Calculations on the (0001) hexagonal N6 Re4 V3 surface (P-6m2) with r2SCAN yield a work function of 6.66 eV.